Computed values

When a Cl atom (in Cl4Mo; bonded to Mo, and to Ru of the surface; one of 3 alike) of reacted MoCl5 (split into Cl4Mo (on Ru) and Cl (on Ru)) on Ru(0001)-p(2×2)-O (θ = 1/4, hcp sites) (0.99 nm⁻² coverage) is calculated with RPBE ΔSCF on r2SCAN+rVV10 geometries (remark: not checked against measurements; other products may be lower), the ΔBE(Cl 2p3/2) vs. Cl bonded to H in HCl(g) (adsorbate-free surface work function Φ added) is -3.80 eV. We ran r2SCAN molecular dynamics on a recoiling Al atom in Al2O3 (corundum structure, bonded to 6 O, 190-atom cell at 0 K, kicked along [1 -0.81 -0.19 -0.49], 39° from pointing at a bonded neighbour, on a line that passes 0.7 Å from the Al atom 3.1 Å ahead) and found that its peak kinetic energy of the most energetic secondary recoil for a primary recoil of 11.9 eV is 2.0 eV, its peak kinetic energy of the most energetic secondary recoil for a primary recoil of 14.3 eV is 2.4 eV, its peak kinetic energy of the most energetic secondary recoil for a primary recoil of 17.2 eV is 2.7 eV, its peak kinetic energy of the most energetic secondary recoil for a primary recoil of 20.6 eV is 3.2 eV, its peak kinetic energy of the most energetic secondary recoil for a primary recoil of 24.8 eV is 3.5 eV and its peak kinetic energy of the most energetic secondary recoil for a primary recoil of 29.7 eV is 4.4 eV. We ran transition-state theory on rev-vdW-DF2//r2SCAN+rVV10 on the reaction [CH2O]* + HfCp2Me2 → Me* + [CH2O]Hf(C5H5)2Me* (HfCp2Me2 = bis(cyclopentadienyl)dimethylhafnium) at a full inhibitor layer of trimethoxy(propyl)silane (bound by Si(nPr)(OMe)3 → SiC5H13O2* + CH2O* + ½ H2; 2.0 per nm²) on clean W(110) (1.48 nm² surface unit cell, gas-phase pressure of 10 Pa) (remark: not checked against measurements; an unconfirmed saddle; with estimated vibrations) and found that its log10 of the rate constant from the adsorbed state in s⁻¹ at 250 °C is -3.3. When propene adsorbed on α-cristobalite SiO2(101) with 4.9 single silanols per nm² (molecular adsorbate, areal density 0.61 nm⁻²) is calculated with rev-vdW-DF2//r2SCAN+rVV10 (remark: the same calculation in r2SCAN+rVV10 missed its lab check), the adsorption energy, defined as E(adsorbate/surface) − E(surface) − E(free adsorbate) is -0.41 eV. When the Σ9 (221)[1-10] symmetric tilt grain boundary in diamond-cubic C is calculated with r2SCAN meta-GGA (remark: from thin grains and few k-points, so it can be tenths of an eV off), the highest occupied level minus bulk valence band maximum is -0.18 eV and the lowest unoccupied level relative to the bulk conduction band minimum is -0.06 eV. When an interstitial hydrogen atom next to an oxygen interstitial in monoclinic ordered Hf$_{0.5}$Zr$_{0.5}$O$_{2}$ (No. 7) (chemically ordered alloy, most stable configuration at every charge state) is calculated with DD-r2SCAN (remark: not checked against measurements), the E(-/3-) - E$_{VBM}$ is 4.58 eV, the pressure dependence of the (-1/-3) level above E$_{V}$, d(E$_{T}$ − E$_{V}$)/dP is 6 meV/GPa and the d[E$_{C}$ − ε(-1/-3)]/dP is 8 meV/GPa. When the gas-phase dissociative electron attachment e⁻ + HfCp2(NH2) → HfCp2⁻ + NH2 is calculated with r2SCAN-D4//ωB97X-D3(BJ) (remark: not checked against measurements), the 0 K thermochemical limit for the reaction is 4.05 eV. We ran r2SCAN+rVV10 on the reaction C8H17S* → C8H16 + SH* at a full inhibitor layer of 1-octanethiol (bound by OctSH → C8H17S* + ½ H2; 6.1 per nm²) on clean Cu(111) (slab cell with a surface area of 1.48 nm²) and found that its H-S distance of the bond formed in the reaction, in the product geometry is 1.36 Å. We ran HSE06 on r2SCAN+rVV10 geometries on the polar Pca2₁ phase of Hf$_{0.5}$Zr$_{0.5}$O$_{2}$ with 6.25 cat.% Y and compensating vacancies on 1.56% of O sites (epitaxially strained to the (111) plane of the polar phase at +3% biaxial strain, in its own lowest-energy orientation, single Hf$_{15}$Zr$_{15}$Y$_{2}$O$_{63}$ SQS) (remark: not checked against measurements) and found that its ΔE$_{HOMO}$ relative to the polar Pca2_1 film, aligned at the anions is 0.00 eV and its conduction band edge relative to that of the polar Pca21 film, with levels aligned at the anions is 0.00 eV. We ran r2SCAN meta-GGA on an O vacancy with added S near the interface of SiO2 on Si3N4 (0.2 Å into the amorphous Si3N4 from interface 1) (remark: one site in one model; the carrier is trapped on other atoms nearby; not checked against measurements) and found that its detachment energy of sulfur as a free atom when the Fermi level lies at the conduction band edge of amorphous Si$_{3}$N$_{4}$ is 3.55 eV. We ran rev-vdW-DF2 on CH$_{3}$C(CH)O* dissociation to CH$_{3}$CCH* + O* on the TiN(100) surface exposing both N and Ti (remark: this method missed its lab check) and found that its activation energy from the adsorbed reactant is 1.57 eV. When D022 Al3Ta (I4/mmm) (D022 structure) is calculated with DFT (PBEsol) (remark: not checked against measurements), the resistivity–mean free path product for transport along a, constant-λ approximation is 60.9 ×10⁻¹⁶ Ω m², the ρ₀λ product along c (constant mean free path approximation) is 43.5 ×10⁻¹⁶ Ω m² and the (ρ₀λ)_avg, average over transport directions, constant mean free path is 53.8 ×10⁻¹⁶ Ω m². When wurtzite-type Al$_{0.75}$Sc$_{0.25}$N containing Hf at 12.5% of cation sites and charge-balancing cation vacancies at 4.17% of cation sites (zero stress, single Al$_{28}$Sc$_{12}$Hf$_{6}$N$_{48}$ SQS, monodomain state) is calculated with DFT-LDA (remark: not checked against measurements), the 33 component of the piezoelectric stress tensor e is 3.58 C m⁻², the 31 component of the piezoelectric stress tensor e is -0.77 C m⁻², the 15 component of the piezoelectric stress tensor e is -0.17 C m⁻² and the piezoelectric stress constant e$_{31}$,f of a clamped thin film is -3.58 C m⁻². We ran HSE06 hybrid DFT on Hf$_{0.5}$Zr$_{0.5}$O$_{2}$ in the polar orthorhombic Pca2_1 structure doped with Ge at 3.12% of cation sites and containing uncompensated O vacancies at 3.12% of O sites (0 GPa, Zr$_{16}$Hf$_{15}$GeO$_{62}$ quasirandom supercell, single configuration) (remark: not checked against measurements) and found that its Hill bulk modulus, B$_{H}$ is 197 GPa and its VRH shear modulus is 103 GPa. When the step in which adsorbed CH$_{3}$CH(CH$_{3}$)NCHCNC(CH$_{2}$)CH$_{3}$ and adsorbed O react to give adsorbed CH$_{3}$CH(CH$_{3}$)NCHCNC(CH$_{2}$)CH$_{2}$ and adsorbed OH on Ni(111) is calculated with RPBE//rev-vdW-DF2 (remark: the barrier may be too low, as DFT didn't follow the whole path), the activation barrier from reactants adsorbed at infinite separation is 1.32 eV. We ran r2SCAN meta-GGA on an O atom (bonded to 1 In, 1 Ga and 2 Zn at 1.94 to 2.19 Å) in amorphous In-Ga-Zn-O (In:Ga:Zn = 3:1:2) (melt-quench model no. 2, without defects) (remark: such values missed their lab check; a learned potential made the glass) and found that its C_Q(¹⁷O) is -3.57 MHz and its η$_{Q}$ is 0.29. We ran r2SCAN-D4//PBE0-D3(BJ) on the gas-phase reaction ZrBr3 → ZrBr2 + Br (remark: not checked against measurements; a ground state's spin is unsure) and found that its heat of reaction, ΔH, at 298 K is 445.7 kJ mol⁻¹. We ran PBEsol on r2SCAN geometries on interstitial Bi in amorphous Si$_{3}$N$_{4}$ (total charge +1, E$_{F}$ halfway between the band edges, sample mean over cells with the metal at each cell's lowest-energy site) (remark: not checked against measurements; a learned potential made the glass; the guest binds to a flaw of the glass in some cells) and found that its solution energy relative to bulk Bi is 3.09 eV and its solution energy relative to a free bismuth atom is 0.19 eV. When phosphorus on the nitrogen site next to a nitrogen vacancy in GaN (charge +3, atom: N with 4 Ga at 1.88 to 2.03 Å, 3.2 Å from the defect) is calculated with HSE06 ΔSCF on r2SCAN geometries (remark: such values missed their lab check), the N 1s binding energy shift with respect to the pristine bulk is 1.34 eV. When one Au atom on a perfect GaSe monolayer without a substrate is calculated with HSE06+rVV10 on r2SCAN+rVV10 geometries (remark: the same calculation in r2SCAN+rVV10 missed its lab check; may not be converged), the saddle-point energy for permeation relative to the free atom is 0.12 eV. We ran HSE06 on r2SCAN geometries on an O atom (bonded to 2 In, 1 Ga and 1 Zn at 2.00 to 2.35 Å) in amorphous In-Ga-Zn-O (In:Ga:Zn = 3:2:1) (melt-quench model no. 2, without defects) (remark: such values missed their lab check; a learned potential made the glass) and found that its C_Q(¹⁷O) is 4.18 MHz. We ran r2SCAN on HSE06 geometries on Ti on Si's site next to a vacancy of C in 4H-SiC (P63mc) (4H polytype, charge -1, spin 1/2, on the hexagonal site of C and the quasi-cubic site of Si, about Cs symmetry, nucleus: Ti with 3 C at 2.07 to 2.19 Å and 1 Si at 2.63 Å, part of the defect and with the most spin) (remark: not checked against measurements) and found that its C$_{Q}$(⁴⁷Ti) is -5.86 MHz. When the reaction SnFI$_{3}$(g) → SnFI$_{2}$(g) + I(g) is calculated with B2GP-PLYP-D3(BJ)//ωB97X-D3(BJ) (remark: not checked against measurements), the D_0 is 2.35 eV. When SiBr$_{3}$N(CH$_{3}$)$_{2}$ on tetragonal WSi$_{2}$(112) with Si termination is calculated with r2SCAN+rVV10//rev-vdW-DF2 (remark: the same calculation in rev-vdW-DF2 missed its lab check), the energy of adsorption (negative = exothermic) is -1.13 eV and the E$_{form}$ relative to CH$_{4}$, NH$_{3}$, SiH$_{4}$, HBr and H$_{2}$ gases is -1.98 eV.